First-principles data

Q: What does r²SCAN give for TaWO5 (Amm2)?
A: The DOS within ~0.2 eV of EF is 0.414 states/eV per atom.

Q: What does GGA-PBEsol give for WMoO6 (P4/nmm) (+1% biaxial strain in the (110) plane) (remark: without LO-TO splitting)?
A: The maximum zone-center phonon frequency (no LO-TO splitting) is 1028 cm⁻¹.

Task: estimate the r²SCAN result for Ta3VO10 (Pm) (external pressure of 20 GPa).
Answer: hole effective mass mh* harmonically averaged over directions 2.060 mₑ

Task: estimate the GGA-PBEsol result for Ba10InAl10Sn (Pmm2).
Answer: average volume per atom 31 Å³ per atom

Task: estimate the vdW-DF-C09 result for a sheet of WSSe (+1% uniaxial strain along a shortest lattice vector).
Answer: valence band maximum below the vacuum level 5.5 eV

Q: What does PET-OMat-S (machine-learned potential) give for CuInTe2 (R-3m)?
A: The frequency of the lowest Γ-point optical mode (negative values denote imaginary frequencies) is 44.02 cm⁻¹.

Task: estimate the GGA-PBEsol result for Ce3ZrO8 (P4/mmm).
Answer: a-axis lattice constant 3.753 Å, unit-cell edge length c 10.66 Å, ρ 7.069 g/cm³ and mean nearest-neighbour distance 2.289 Å

Q: What does r²SCAN give for ScTiCo4 (F-43m) (remark: doubtful: it includes the strain energy of another functional's geometry)?
A: The ΔHf is -0.1 eV per atom.